Calculated properties

monoclinic β polymorph of Ga₂O₃ (C2/m) with Ga-site Pb doping (site fraction 8.33%, dopant density 3.2×10²¹/cm³), neutral dopant in a periodic supercell, site coordinated by 6 O, undoped r2SCAN lattice parameters, Cs site symmetry, without SOC by DFT (r2SCAN) (remark: not checked against measurements; a negative gap means that bands overlap; its carriers are neither clearly free nor bound) → energy separation of filled and empty bands in the doped crystal at the calculated k-points -0.474 eV
Ia-3 In₂O₃ containing 1.9×10²¹ Bi atoms/cm³ in place of 6.25% of the In atoms, dopants: neutral and periodic, site neighbors: 6 O, lattice: undoped r2SCAN, site symmetry: -3, SOC: off by HSE06 on r2SCAN geometries (remark: not checked against measurements; another form is close in energy, and other methods may prefer it) → energy separation of filled and empty bands in the doped crystal at the calculated k-points 2.118 eV
HfS₂ (P-3m1) with 2.08% V substitution for Hf (3.1×10²⁰ cm⁻³), layered bulk, periodic dopants (q = 0), undoped r2SCAN+rVV10 cell, w/o SOC by TASK on r2SCAN+rVV10 geometries (remark: not checked against measurements; other states lie between the host-like edges) → energy separation of filled and empty bands in the doped crystal at the calculated k-points 0.575 eV
SiGe (F-43m) with Se replacing 3.12% of the Ge atoms (7.3×10²⁰ cm⁻³), non-SOC calculation, ordered alloy host at its undoped r2SCAN lattice constants, periodic neutral impurity array by TASK on r2SCAN geometries (remark: not checked against measurements; a negative gap means that bands overlap; its carriers are neither clearly free nor bound) → energy separation of filled and empty bands in the doped crystal at the calculated k-points -0.075 eV